{"formula": "a shorted capacitor of tetragonal (P4mm) BaTiO3 (001) between Cr(001) electrodes", "case": "16 cation planes thick, ending in TiO2 below and BaO above, bcc Cr strained to fit the film, abrupt single-domain model, polarized away from the top interface, reached by spontaneous reversal from the opposite polarity", "xc": "RPBE on r2SCAN+rVV10 geometries", "remark": "not checked against measurements; carriers spilled into the film in r2SCAN+rVV10, so barriers and fields reflect a pinned band edge, not the interface", "out-of-plane electric field in the film (negative if it opposes the polarization) [MV/cm]": 1.7}
{"formula": "shorted capacitor of polar (Pca21) Hf0.5Zr0.5O2 (001) on Ti-ended TiN(111) and under Ir(111)", "case": "8 cation planes thick, ordered alloy, rock-salt TiN and fcc Ir strained to fit the film, abrupt single-domain model, polarization counted from cubic fluorite, polarized away from the top interface", "xc": "LDA on r2SCAN+rVV10 geometries", "remark": "not checked against measurements; the top electrode is strained by up to 6.9%; the film became distorted at an interface", "out-of-plane electric field in the film (negative if it opposes the polarization) [MV/cm]": -8.0}
{"formula": "orthorhombic (Pca2_1) Hf0.5Zr0.5O2(111) ferroelectric capacitor with Ru(0001) electrodes at zero bias", "case": "6 cation planes thick, ordered alloy, hcp Ru strained to fit the film, abrupt single-domain model, polarization counted from cubic fluorite, with Mg in place of all the outermost cations and 1 O removed for each outermost cation at its top interface, polarized toward the top interface", "xc": "r2SCAN+rVV10", "remark": "not checked against measurements", "out-of-plane electric field in the film (negative if it opposes the polarization) [MV/cm]": 3.8}
{"formula": "WN(0001)/w-Al0.86B0.14N(0001)/WN(0001) junction in short circuit with W termination of both electrodes", "case": "8 cation planes thick, ordered alloy with zigzag chains of the rarer cation, NiAs-type WN strained to fit the film, single domain", "xc": "RPBE on r2SCAN+rVV10 geometries", "remark": "not checked against measurements; the electrode is strained by up to 5.5%; an interface reacted", "out-of-plane electric field in the film (negative if it opposes the polarization) [MV/cm]": 1.8}
{"formula": "a shorted capacitor of wurtzite Al0.67Sc0.33N (0001) between Pt(111) electrodes", "case": "8 cation planes thick, ordered alloy with zigzag chains of the rarer cation, fcc Pt strained to fit the film, abrupt single-domain model, with Ga in place of all the outermost cations at its top interface, polarized toward the top interface", "xc": "LDA on r2SCAN+rVV10 geometries", "remark": "not checked against measurements", "out-of-plane electric field in the film (negative if it opposes the polarization) [MV/cm]": 2.5}
{"formula": "a shorted capacitor of polar (Pca21) Hf0.5Zr0.5O2 (001) between Cu(111) electrodes", "case": "8 cation planes thick, ordered alloy, fcc Cu strained to fit the film, abrupt single-domain model, polarization counted from cubic fluorite", "xc": "r2SCAN+rVV10", "remark": "not checked against measurements", "out-of-plane electric field in the film (negative if it opposes the polarization) [MV/cm]": 4.9}
{"formula": "a shorted capacitor of polar (Pca21) HfO2 (111) between Ru(0001) electrodes", "case": "6 cation planes thick, hcp Ru strained to fit the film, abrupt single-domain model, polarization counted from cubic fluorite, with 1/2 O added for each outermost cation at its top interface, polarized away from the top interface", "xc": "LDA on r2SCAN+rVV10 geometries", "remark": "not checked against measurements", "out-of-plane electric field in the film (negative if it opposes the polarization) [MV/cm]": -2.0}
{"formula": "RuAl(110)/Pca2_1-Hf0.5Zr0.5O2(001)/RuAl(110) heterostructure under short-circuit boundary conditions", "case": "8 cation planes thick, ordered alloy, CsCl-type RuAl strained to fit the film, abrupt single-domain model, polarization counted from cubic fluorite, with 1/2 O removed and 1/2 F added for each outermost cation at its top interface, polarized toward the top interface", "xc": "r2SCAN+rVV10", "remark": "not checked against measurements", "out-of-plane electric field in the film (negative if it opposes the polarization) [MV/cm]": 3.2}